Simulation summary

DFT (r2SCAN) run on rhombohedral FeNiAl₂ intermetallic (R3̄m, No. 166) finished: magnetic moment = 0.00 Bohr magnetons per atom
DFT (r2SCAN) run on orthorhombic AlLiSi₂C₃ (Cmc2₁, No. 36) finished: bulk modulus B = 184 GPa